Simulation summary

| crystal | case | theory | remark | activation barrier from the adsorbed reactant [eV] |
|---|---|---|---|---|
| reaction Ti(cyclo[CCHCHCHCHCH])(C6H6)* → Ti(C6H6)* + cyclo[CCHCHCHCHCH]* on Si-terminated TiSi(210) (axes b < c < a) | - | optB88-vdW//rev-vdW-DF2 | the same calculation in rev-vdW-DF2 missed its lab check; an adsorbate's ring lies on the surface, and has nearly left its metal; the saddle has no imaginary mode on a rigid slab | 0.32 |
| reaction NiCp(NO)* → Ni(cyclo[CCHCHCHCH])(NO)* + H* on Ni-terminated δ-Ni2Si(100) (axes b < a < c) precovered with 2.9 N(CH3)2 per nm² | slab area 1.05 × 10⁻¹⁴ cm² per cell | RPBE//rev-vdW-DF2 | the layer rearranges into a higher form than its reference, and a lower one may exist; an adsorbate's ring lies on the surface, and has nearly left its metal; the surface itself rearranges | 1.00 |